tetragonal Cs2SbCl6 (I41/amd) | a fit to the RPA's screening (on r2SCAN's bands) | inverse screening length 1.15 Å⁻¹
orthorhombic WFeBa3N5 (Cmc21) | r2SCAN | formation energy from the elements -0.96 eV/atom